Task: estimate the GFN1-xTB (tight binding) result for Al$_{7}$P$_{4}$As$_{3}$ (R3m) (R3m configuration, 14% heteroatomic pairs) (remark: doubtful: it includes the strain energy of another functional's geometry).
Answer: ΔE relative to the R3m ordered structure (43% unlike pairs) 10.94 meV/atom

Q: What does revPBE+D3(BJ) give for Ga3Al4P7 (R3m) (R3m order with 29% unlike pairs) (remark: doubtful: it includes the strain energy of another functional's geometry)?
A: The ΔE relative to the R3m ordered structure (43% unlike pairs) is -0.578 meV/atom.